Crystal & Symmetry & Method & Electronic density of states near the Fermi level (within about 0.2 eV) [states/eV per atom] \\
\hline
MgHgCu & Imma & GGA-PBE & 0.331 \\